I3 Sb1 Zn3 (Pm, no. 6) | DFT-LDA | hole mass (harmonic mean over directions): 0.215 m_e
AuVO3 (Cm) | LDA+U | hole mass (harmonic mean over directions): 1.110 m_e